According to r2SCAN, orthorhombic Gd₂CuO₄ (space group Cmce) (evaluated at temperature T = 300 K) has a median mean free path of heat-carrying phonons of 18 nm, a median group velocity of heat-carrying phonons of 2.8 km/s and a median τph (heat carriers) of 6.5 ps. According to r2SCAN, orthorhombic Ag₂PdO₂ (space group Immm) (evaluated at temperature T = 300 K) has a median mean free path of heat-carrying phonons of 6.6 nm, a median group velocity of heat-carrying phonons of 3.1 km/s and a median τph (heat carriers) of 1.9 ps.